Calculations on Mg5LaAg4 in P4/mmm with MS-PBEl yield an electronic DOS in a window of about ±0.4 eV centered on the Fermi energy of 0.439 states/eV per atom.

With PBEsol, we obtain for Mg3Sc3Pd2Au in P-62m a V/N of 19.1 Å3/atom.

Calculations on Cl substituting for S (next to 3 Ti) in Hf2TiS4Se2 in P-3m1 (25% Cl) with PBE0 yield a calculated HOMO-LUMO energy gap ΔE_HL of 0.000 eV, a total spin moment m_s of the cell of 1 μB and a highest spin magnetic moment among all atomic sites of 0.878 μB.

Calculations on a neutral vacancy on the Ag sublattice (V_Ag) in AgSn2InTe4 in P2/m (32-atom supercell, elemental reference states) with PBEsol yield a ΔE_f of 0.22 eV.

Calculations on a nanosheet of manganese ditelluride in P-3m1 (3-layer) with rVV10 (remark: doubtful) yield a magnetocrystalline anisotropy K per atom (K > 0 for an easy axis) of 0.617 meV atom⁻¹.

Calculations on Al-site Pd (Pd_Al) in Nb2AlC MAX phase (sublattice concentration 1/8) with PET-MAD-S 1.6 (machine-learned potential) yield a substitutional energy of 0.47 eV.

With r2SCAN+rVV10, we obtain for Li2OsCl6 in R-3 an electronic DOS in a window of about ±0.2 eV centered on the Fermi energy of 0.499 states/eV per atom, a spin polarization P close to the Fermi level of -100 % and a highest spin magnetic moment among all atomic sites of 1.312 μB.

Calculations on Zn-site Cu (Cu_Zn) in SrLa3Zn2 in P4/mmm (sublattice concentration 1/8) with PET-OMat-S (machine-learned potential) yield a substitutional energy of 0.48 eV.